DFT results

formula & space group & theory & elastic Debye temperature [K] \\
\hline
VNi2Zn & Cmmm & HSE06 & 480.2 \\
Ti$_{2}$ZnO & Cmcm & PBEsol & 532.0 \\
La$_{2}$OSe$_{2}$ & Cmc2$_{1}$ & PBEsol & 243.9 \\
Rb3K2CuAsP & R3m & HSE06 & 171.1 \\